First-principles data

Task: estimate the DFT code (r2SCAN) result for C-face 3C-SiC(111) terminated with 1/3 CN, 1/3 H and 1/3 SiH3 under +2.2% strain.
Answer: electron affinity (EA) 5.84 eV

Task: estimate the r2SCAN+rVV10 result for the Ba-Bi compound BaBi2 in Cmcm, No. 63.
Answer: calculated band-gap energy 0.00 eV

Task: estimate the r2SCAN+rVV10 result for K2SiCl6 in Fm-3m.
Answer: electron DOS mass 0.52 m_0, smallest principal value of the conduction-band effective mass tensor 0.53 m_0, electron effective mass in the heaviest direction 0.53 m_0, energy separation to the next conduction band at the CBM 3.03 eV, hole DOS mass 6.98 m_0 and hole effective mass in the lightest direction 1.82 m_0

Task: estimate the r2SCAN result for HfO2: polar orthorhombic HfO2 with 1 C, 1 Ti and 1 H added, and 1 Hf removed, in charge state +1, structure e1f27e.
Answer: energy relative to the starting structure -0.26 eV

Task: estimate the PBE result for the Sc-Ni-Pd compound ScNi4Pd in F-43m, No. 216.
Answer: average volume per atom 13.0 Å3/atom

Task: estimate the VASP (PBEsol with hybrid band edges) result for MoS2, doped with 10^17.85 cm⁻³ P, grown at 680 °C with anion share 0.75 and 10^0 bar of hydrogen (remark: hydrogen from H2 or its compound with the anion, whichever gives it the lower chemical potential).
Answer: log₁₀(p/cm⁻³) 16.31, log10 of the compensating charge density in cm⁻³ 12.76, log10 of the solid solubility limit in atoms/cm³ 16.78 and supersaturation Δμ 0.311 eV

Q: What does r2SCAN give for the Li-Ca-Rh compound Li2Ca3Rh7 in R-3m, No. 166?
A: The crystallographic density Dx is 6.97 g/cm^3, the energy above the convex hull of competing phases is 45 meV per atom, the energy of cohesion is 4.28 eV per atom and the electronic density of states at the Fermi level N(EF) is 0.65 per eV per atom.

Q: What does HSE06 give for strontium hydride iodide in P4/nmm, No. 129?
A: The calculated direct band gap is 4.06 eV.

Task: estimate the r2SCAN result for the (101) surface of dysprosium manganese silicide DyMnSi in Pnma, No. 62 (no spin).
Answer: surface formation energy 0.93 J/m²

Task: estimate the RPBE result for the (11-21) surface of scandium iridium arsenide ScIrAs in P-62m, No. 189.
Answer: dissociative chemisorption energy of CH4 with fragments on neighbouring sites at the RPBE level 0.00 eV

Task: estimate the PBEsol result for 1.05 µm of Al3InP4, doped to 1e15 cm⁻³.
Answer: formation enthalpy from the binaries 8.6 meV per atom

Q: What does our DFT code (PBEsol) give for Al2O3: α-Al2O3 with 1 Cl and 1 N added, and 3 O removed, structure 83323b?
A: The energy relative to the starting structure is 0.15 eV.